Simulation summary

* InGaZnO4 (R3m) with Hf on 25% of the In sites (3.1×10²¹ cm⁻³), crystal with Ga and Zn in separate layers, periodic array of neutral dopants, at the undoped r2SCAN lattice, no spin-orbit coupling: TASK on r2SCAN geometries (remark: the same calculation in HSE06 missed its lab check) rise of the absorption edge (undoped host with as many electrons in rigid bands) 1.906 eV, optical effective mass (undoped host with as many electrons in rigid bands) 0.655 m_e, unscreened plasma energy (undoped host with as many electrons in rigid bands) 2.54 eV
* ZnO (hexagonal, P63mc) with 6.25% Mo occupancy on the Zn site (2.6×10²¹ cm⁻³), regularly spaced neutral dopants, constrained to the pristine r2SCAN cell, no SO coupling: LAK on r2SCAN geometries (remark: the same calculation in HSE06 missed its lab check) rise of the absorption edge (undoped host with as many electrons in rigid bands) 1.965 eV, optical effective mass (undoped host with as many electrons in rigid bands) 0.579 m_e, unscreened plasma energy (undoped host with as many electrons in rigid bands) 2.51 eV
* GaAs:Si (F-43m, [Si] = 1.4×10²¹ cm⁻³, 6.25% of the Ga sublattice), regularly spaced neutral dopants, constrained to the pristine r2SCAN cell, no SO coupling: TASK on r2SCAN geometries (remark: the same calculation in HSE06 missed its lab check) rise of the absorption edge (undoped host with as many electrons in rigid bands) 0.910 eV, optical effective mass (undoped host with as many electrons in rigid bands) 0.239 m_e, unscreened plasma energy (undoped host with as many electrons in rigid bands) 2.82 eV
* heavily doped InP (F-43m) with 3.7% substitution of P by Te ([Te] = 7.3×10²⁰ cm⁻³), periodically repeated neutral impurity, at the pure host's r2SCAN+rVV10 lattice constants, SOC not included: LAK on r2SCAN geometries (remark: the same calculation in HSE06 missed its lab check) rise of the absorption edge (undoped host with as many electrons in rigid bands) 0.924 eV, optical effective mass (undoped host with as many electrons in rigid bands) 0.302 m_e, unscreened plasma energy (undoped host with as many electrons in rigid bands) 1.82 eV
* R3m-phase InGaZnO4 doped on the In site at W/(W + In) = 25 at.% (3.1×10²¹ W atoms/cm³), Ga and Zn on separate crystal planes, periodically arranged neutral dopants, cell fixed to the undoped r2SCAN one, spin-orbit interaction omitted: TASK on r2SCAN geometries (remark: the same calculation in HSE06 missed its lab check; dopant states pin the Fermi level, so the carrier count is an estimate) rise of the absorption edge (undoped host with as many electrons in rigid bands) 0.360 eV, optical effective mass (undoped host with as many electrons in rigid bands) 0.318 m_e, unscreened plasma energy (undoped host with as many electrons in rigid bands) 0.816 eV
* heavily doped GaAs (F-43m) with 1.56% substitution of Ga by Zn ([Zn] = 3.4×10²⁰ cm⁻³), regularly spaced neutral dopants, constrained to the pristine r2SCAN cell, no SO coupling: TASK on r2SCAN geometries (remark: the same calculation in HSE06 missed its lab check) rise of the absorption edge (undoped host with as many holes in rigid bands) 0.284 eV, optical effective mass (undoped host with as many holes in rigid bands) 0.385 m_e, unscreened plasma energy (undoped host with as many holes in rigid bands) 1.11 eV
* GaN (P63mc) with Sn on 6.25% of the Ga sites (2.7×10²¹ cm⁻³), periodic array of neutral dopants, at the undoped r2SCAN lattice, no spin-orbit coupling: HSE06 on r2SCAN geometries (remark: this method missed its lab check) rise of the absorption edge (undoped host with as many electrons in rigid bands) 2.235 eV, optical effective mass (undoped host with as many electrons in rigid bands) 0.613 m_e, unscreened plasma energy (undoped host with as many electrons in rigid bands) 2.49 eV
* β-Ga2O3 (C2/m) with Zr on 2.5% of the Ga sites (9.5×10²⁰ cm⁻³), periodic array of neutral dopants, site beside 6 O, at the undoped r2SCAN lattice, no spin-orbit coupling: HSE06 on r2SCAN geometries (remark: this method missed its lab check) rise of the absorption edge (undoped host with as many electrons in rigid bands) 1.058 eV, optical effective mass (undoped host with as many electrons in rigid bands) 0.413 m_e, unscreened plasma energy (undoped host with as many electrons in rigid bands) 1.78 eV
* R3m-phase InGaZnO4 doped on the Ga site at Ti/(Ti + Ga) = 11.1 at.% (1.4×10²¹ Ti atoms/cm³), Ga and Zn on separate crystal planes, periodically arranged neutral dopants, cell fixed to the undoped r2SCAN one, spin-orbit interaction omitted: r²SCAN (remark: the same calculation in HSE06 missed its lab check) rise of the absorption edge (undoped host with as many electrons in rigid bands) 1.350 eV, optical effective mass (undoped host with as many electrons in rigid bands) 0.467 m_e, unscreened plasma energy (undoped host with as many electrons in rigid bands) 2.01 eV
* Ge (Fd-3m) with P on 0.781% of the Ge sites (3.4×10²⁰ cm⁻³), periodic array of neutral dopants, at the undoped r2SCAN lattice, no spin-orbit coupling, conduction band edge taken at L: LAK on r2SCAN geometries (remark: the same calculation in HSE06 missed its lab check; the sampled k-points may miss some valleys) rise of the absorption edge (undoped host with as many electrons in jellium) 0.256 eV, optical effective mass (undoped host with as many electrons in jellium) 0.158 m_e, unscreened plasma energy (undoped host with as many electrons in jellium) 1.73 eV
* heavily doped β-Ga2O3 (C2/m) in which W occupies 2.5% of the Ga positions (N_W = 9.5×10²⁰ cm⁻³), ordered neutral dopants, site CN = 6 (O neighbors), undoped-host lattice (r2SCAN), w/o SOC: r²SCAN (remark: the same calculation in HSE06 missed its lab check; dopant states pin the Fermi level, so the carrier count is an estimate) rise of the absorption edge (undoped host with as many electrons in rigid bands) 0.422 eV, optical effective mass (undoped host with as many electrons in rigid bands) 0.321 m_e, unscreened plasma energy (undoped host with as many electrons in rigid bands) 0.905 eV
* InAs:Be (F-43m, [Be] = 1.1×10²¹ cm⁻³, 6.25% of the In sublattice), periodically repeated neutral impurity, at the pure host's r2SCAN+rVV10 lattice constants, SOC not included: LAK on r2SCAN geometries (remark: the same calculation in HSE06 missed its lab check) rise of the absorption edge (undoped host with as many holes in rigid bands) 0.534 eV, optical effective mass (undoped host with as many holes in rigid bands) 0.516 m_e, unscreened plasma energy (undoped host with as many holes in rigid bands) 1.72 eV
* antimony-doped germanium (Fd-3m) with a substitutional dopant concentration of 8.1×10²⁰ cm⁻³ (1.85 at.%), regularly spaced neutral dopants, constrained to the pristine r2SCAN cell, no SO coupling, CBM assigned to the L point: r²SCAN (remark: the same calculation in HSE06 missed its lab check; the sampled k-points may miss some valleys) rise of the absorption edge (undoped host with as many electrons in jellium) 0.513 eV, optical effective mass (undoped host with as many electrons in jellium) 0.176 m_e, unscreened plasma energy (undoped host with as many electrons in jellium) 2.52 eV
* β-Ga2O3 (C2/m) with substitutional Ti_Ga at a concentration of 1.6×10²¹ cm⁻³ (4.17% of Ga sites), r2SCAN cell dimensions of the dopant-free crystal, periodic neutral dopants on 6-coordinate sites with O ligands, local point group m, spin-orbit effects excluded: r²SCAN (remark: the same calculation in HSE06 missed its lab check; dopant states pin the Fermi level, so the carrier count is an estimate) rise of the absorption edge (undoped host with as many electrons in rigid bands) 0.277 eV, optical effective mass (undoped host with as many electrons in rigid bands) 0.298 m_e, unscreened plasma energy (undoped host with as many electrons in rigid bands) 0.663 eV
* heavily doped β-Ga2O3 (C2/m) in which H occupies 1.67% of the O positions (N_H = 9.5×10²⁰ cm⁻³), ordered array of neutral impurities, 3 nearest-neighbor Ga of which 1 tetrahedral, pure host's r2SCAN lattice, local symmetry Cs, spin-orbit coupling neglected: HSE06 on r2SCAN geometries (remark: this method missed its lab check; another form is close in energy, and other methods may prefer it) rise of the absorption edge (undoped host with as many electrons in rigid bands) 1.058 eV, optical effective mass (undoped host with as many electrons in rigid bands) 0.413 m_e, unscreened plasma energy (undoped host with as many electrons in rigid bands) 1.78 eV
* heavily doped InP (F-43m) with 1.56% substitution of In by Cd ([Cd] = 3.1×10²⁰ cm⁻³), periodically repeated neutral impurity, at the pure host's r2SCAN+rVV10 lattice constants, SOC not included: r²SCAN (remark: the same calculation in HSE06 missed its lab check) rise of the absorption edge 0.187 eV, optical effective mass of the holes 0.515 m_e, unscreened plasma energy 0.906 eV